2D heterostructure HfNI/PbBi₂Te₄ by HSE06 with r2SCAN's spin-orbit shift -> calculated upper sheet's gap 1.37 eV
2D heterostructure MoSi₂N₄/Bi₂Te₃ by HSE06 with r2SCAN's spin-orbit shift -> calculated upper sheet's gap 2.40 eV
Sb2Te3 on Bi2Te3 by HSE06 with r2SCAN's spin-orbit shift -> calculated upper sheet's gap 0.718 eV